Crystal; Space group; Theory; Remark; Energy of mixing from MgI2 and ZnI2 in the P-3m1 structure [meV/atom]
MgZnI4; P2/m; r²SCAN+rVV10; doubtful: it includes the strain energy of another functional's geometry; 5.316